Simulation summary

4H-SiC in P6$_3$mc, #186, substitutional vanadium on the silicon site paired with substitutional phosphorus on the carbon site, 4H polytype, charge 0, spin 1, on the quasi-cubic site of C and the quasi-cubic site of Si, about C3v symmetry, nucleus: C with 4 Si at 1.93 to 1.94 Å and 1 V at 2.47 Å, 2.47 Å from the atom with the most spin; HSE06; A$_{iso}$(¹³C) -2.40 MHz; axial component b of the carbon-13 hyperfine tensor (A∥ = a + 2b) 0.16 MHz; site spin magnetisation (Voronoi-cell integration) 0.025 electrons; p contribution to the site's PAW-sphere spin magnetisation 0.008 electrons
cubic diamond (C), Li$_{\mathrm{C}}$ center, charge 0, spin 3/2, about C3v symmetry, nucleus: C with 4 C at 1.49 to 1.55 Å, 4.16 Å from the atom with the most spin, mean of 3 alike; HSE06; A$_{iso}$(¹³C) -4.58 MHz; axial component b of the carbon-13 hyperfine tensor (A∥ = a + 2b) 0.83 MHz; site spin magnetisation (Voronoi-cell integration) 0.004 electrons; l = 0 projected spin population in the atom's PAW sphere -0.002 electrons; p contribution to the site's PAW-sphere spin magnetisation -0.003 electrons